Computed values

| Formula | Space group | Method | Formation energy per atom [eV per atom] |
|---|---|---|---|
| Ba5Au4In | P4/mmm | r2SCAN meta-GGA | -0.71 |
| Sc4Cu2AuZn | No. 166 | r2SCAN meta-GGA | -0.45 |
| MnNi5Zn2 | No. 139 | r2SCAN meta-GGA | -0.19 |
| Mg2GaSi | No. 11 | r2SCAN meta-GGA | -0.12 |
| Cs3La2PaSe6 | No. 12 | r2SCAN+rVV10 | -1.90 |
| Tl3La2AcS6 | No. 12 | r2SCAN+rVV10 | -1.73 |
| Ba2Zn3Sb2O2 | No. 139 | r2SCAN meta-GGA | -1.34 |
| Cu3Ni2RhO6 | No. 12 | r2SCAN+U | -0.93 |
| C11H12ClO4P | No. 2 | r2SCAN+rVV10 | -0.35 |
| RbNa(BF4)2 | R-3m | r2SCAN meta-GGA | -3.22 |
| CeCd3 | No. 225 | r2SCAN meta-GGA | -0.32 |
| CaPt4Si2 | No. 136 | r2SCAN meta-GGA | -0.92 |
| Tl3CdNp2O9 | No. 164 | r2SCAN+U | -1.96 |
| Ba2CaCu2MoO8 | No. 123 | r2SCAN meta-GGA | -2.25 |
| Sr2Mn12P7 | No. 174 | r2SCAN meta-GGA | -0.64 |
| NaPH2Se2 | No. 12 | r2SCAN+rVV10 | -0.43 |
| EuSiF6 | No. 166 | r2SCAN meta-GGA | -3.75 |
| Sc2Mn3Ir | C2/m | r2SCAN meta-GGA | -0.47 |
| Sr2IO6 | No. 128 | r2SCAN meta-GGA | -1.65 |
| Zr5Co2Rh | I4/mcm | r2SCAN meta-GGA | -0.31 |
| YFe5 | F-43m | r2SCAN meta-GGA | 0.09 |
| Fr2PaPo3 | C2/m | r2SCAN+rVV10 | -0.95 |
| Sn6NbOF15 | No. 9 | r2SCAN meta-GGA | -2.60 |
| PtAlSn | No. 216 | r2SCAN meta-GGA | -0.70 |
| Tl3AgMn2Br9 | No. 164 | r2SCAN+U+rVV10 | -0.93 |
| μ-Nb6Ni7 | - | r2SCAN meta-GGA | -0.21 |
| CsUTaO6 | No. 74 | r2SCAN meta-GGA | -3.09 |
| Ra2CrPaO6 | No. 225 | r2SCAN+U | -3.27 |
| Pd3Pt3Ga2 | Pmmm | r2SCAN meta-GGA | -0.45 |
| ordered ZrRhCuIn0.5Al0.5 | No. 115 | r2SCAN meta-GGA | -0.59 |
| K4NiO4 | No. 137 | r2SCAN+U | -1.25 |
| Rb3Mg2MnCl9 | No. 164 | r2SCAN+U+rVV10 | -2.14 |